Calculated properties

Within LAK + Landauer transport, Ta at the Σ7 (111) twist grain boundary in fcc Cu (substituting for Cu, 2.58 solute atoms per nm²) (remark: the same calculation in r2SCAN missed its lab check on pure metals' clean boundaries; the solute changed the boundary's structure; may not be converged) is found to have an increase in resistance-area product over the clean boundary of 0.359 fΩ m², a resistance–area product (RA) of 0.463 fΩ m², a mean electron reflection probability of 34.1 % and a Landauer conductance per unit area of 0.7347 ×10¹⁵ S/m².